{"compound": "amorphous SiO2 with 4.1 OH/nm²", "system": "band of the O-H stretch of hydrogen-bonded OH bonded to Si (the higher in wavenumber of 2 such; one mode per cell) at the reacting site before the step O-H* + SiH3(NiPr2) → O-SiH3* + HNiPr2, cell covering 1.5 square nanometres", "method": "r²SCAN+rVV10", "remark": "not checked against measurements; one small patch, and a learned potential made the glass", "IR intensity per cell from the dynamic dipole normal to the surface [km/mol]": 0.3}